{"compound": "Ag4 Al5 Ca2", "space_group": "Fmmm", "system": "tin replacing aluminum (SnAl) (site 3 of 3), 1-in-15 replacement", "method": "SG4", "remark": "doubtful: it includes the strain energy of another functional's geometry", "substitutional energy [eV]": 0.04}
{"compound": "Ba2 Fe1 O6 Ti1", "space_group": "Fm-3m", "system": "vanadium replacing titanium, 1-in-4 replacement", "method": "DFT-PBEsol", "remark": "doubtful", "substitutional energy [eV]": 1.75}
{"compound": "EuFe2Si2", "space_group": "I4/mmm", "system": "Hf substituting for Eu, 1 in 5", "method": "DFT-PBEsol", "remark": "doubtful", "substitutional energy [eV]": -0.08}
{"compound": "β-W-type Nb3In", "system": "gallium replacing niobium (GaNb), 1-in-24 replacement", "method": "DFT-r2SCAN", "remark": "doubtful", "substitutional energy [eV]": -0.41}
{"compound": "Cu2CdSiS4", "space_group": "Pmn21", "system": "Se substituting for S (site 1 of 3), 1 in 16", "method": "MACE-MPA-0 (machine-learned potential)", "substitutional energy [eV]": 0.31}
{"compound": "Cd4Zn4Se7Te", "space_group": "P3m1", "system": "Ga substituting for Cd (site 3 of 4), 1 in 12", "method": "DFT-r2SCAN", "substitutional energy [eV]": 0.95}
{"compound": "ScTaGa", "space_group": "P4/nmm", "system": "Si substituting for Ga, 1 in 8", "method": "PET-OMat-S (machine-learned potential)", "substitutional energy [eV]": -0.74}
{"compound": "PZT 50/50", "space_group": "R3m", "system": "gold replacing lead (AuPb) (site 2 of 2), 1-in-8 replacement", "method": "WC", "remark": "doubtful: it includes the strain energy of another functional's geometry", "substitutional energy [eV]": 4.15}
{"compound": "Te1 V2", "space_group": "P4/nmm", "system": "iodine replacing tellurium (I_Te), 1-in-8 replacement", "method": "DFT (LDA)", "remark": "doubtful: it includes the strain energy of another functional's geometry", "substitutional energy [eV]": 0.28}
{"compound": "In12 La3 Mg1", "space_group": "P4/mmm", "system": "barium replacing lanthanum (BaLa) (site 1 of 2), 1-in-6 replacement", "method": "PET-OMat-S (machine-learned potential)", "substitutional energy [eV]": 1.05}
{"compound": "Ge1 O6 Si2", "space_group": "C2/c", "system": "gallium replacing germanium (GaGe), 1-in-4 replacement", "method": "DFT-PBEsol", "substitutional energy [eV]": 2.08}
{"compound": "iridium oxide", "space_group": "P42/mnm", "system": "cadmium replacing iridium (CdIr), 1-in-8 replacement", "method": "DFT-HSE06", "substitutional energy [eV]": 1.72}
{"compound": "O6 Os1 Sr2", "space_group": "P-3", "system": "yttrium replacing strontium (YSr), 1-in-6 replacement", "method": "WC", "remark": "doubtful: it includes the strain energy of another functional's geometry", "substitutional energy [eV]": -1.45}
{"compound": "Ga3 Pt4 Si1 Y2", "space_group": "P-4m2", "system": "lead replacing silicon (PbSi), 1-in-4 replacement", "method": "DFT-PBEsol", "substitutional energy [eV]": 1.92}
{"compound": "Ca2 O6 Te1 Zn1", "space_group": "R3", "system": "antimony replacing calcium (SbCa) (site 1 of 2), 1-in-6 replacement", "method": "DFT-HSE06", "remark": "doubtful: it includes the strain energy of another functional's geometry", "substitutional energy [eV]": 6.63}
{"compound": "6H-BaRuO3", "space_group": "P63/mmc", "system": "Y substituting for Ba (site 1 of 2), 1 in 6", "method": "r2SCAN+rVV10", "substitutional energy [eV]": -0.89}
{"compound": "Mg1 Y1 Zn4", "space_group": "P6/mmm", "system": "tin replacing magnesium (SnMg), 1-in-6 replacement", "method": "DFT-r2SCAN", "substitutional energy [eV]": 0.41}
{"compound": "B2 MnPd", "system": "bismuth replacing manganese (BiMn), 1-in-16 replacement", "method": "N12", "remark": "doubtful: it includes the strain energy of another functional's geometry", "substitutional energy [eV]": -0.11}
{"compound": "Hf5Si4", "space_group": "P41212", "system": "As substituting for Si (site 1 of 2), 1 in 16", "method": "DFT-r2SCAN", "substitutional energy [eV]": -0.37}
{"compound": "At1 La1 Ni1 O6", "space_group": "P312", "system": "barium replacing lanthanum (BaLa), 1-in-6 replacement", "method": "PET-MAD-S 1.6 (machine-learned potential)", "substitutional energy [eV]": 2.33}
{"compound": "Bi1 Ir1 Y1", "space_group": "P31m", "system": "scandium replacing yttrium (ScY), 1-in-9 replacement", "method": "DFT-HSE06", "remark": "doubtful: it includes the strain energy of another functional's geometry", "substitutional energy [eV]": 0.24}
{"compound": "Cl2 Cs1", "space_group": "I4/mmm", "system": "potassium replacing cesium (KCs), 1-in-10 replacement", "method": "MACE-MPA-0+D3(BJ) (machine-learned potential)", "substitutional energy [eV]": 0.19}
{"compound": "Fe2Pt2PdNi3", "space_group": "P4mm", "system": "Li substituting for Ni (next to 4 Fe, 6 Ni and 2 Pd), 1 in 12", "method": "DFT-r2SCAN", "substitutional energy [eV]": 0.21}
{"compound": "B2 PdCu", "space_group": "Pm-3m", "system": "magnesium replacing copper (MgCu), 1-in-16 replacement", "method": "DFT (LDA)", "remark": "doubtful: it includes the strain energy of another functional's geometry", "substitutional energy [eV]": -1.71}